formula & symmetry & functional & C44 [GPa] \\
\hline
LaOs3Pb2 & P6/mmm & PET-OMat-S (machine-learned potential) & 37.53 \\